DFT results

According to r2SCAN, NO₂YZr [P6₃cm, No. 185] has a volume of 14 Å³ per atom. At the HSE06 level, PH4Br [P4/nmm] shows a computed band gap of 5.3 eV. At the r2SCAN+DMFT at 600 K with a fixed double counting, paramagnetic level, C₃Ga₃Hf₂Mn₄ [Cmcm, No. 63] (double counting: fixed, bands: r2scan, kelvin: 600) shows a paramagnet's gap by DMFT of 0.0 eV, a paramagnet's largest lasting local moment along one axis by DMFT of 0.56 μB and a largest instantaneous local moment along one axis by DMFT of 2.03 μB. At the HSE06 level, Ca2MnTc3O9 [Pnma] shows a largest atomic moment of 4.24 μB, a magnetisation of 0.00 T and a lead of parallel spins over the best other order of -157 meV per magnetic atom.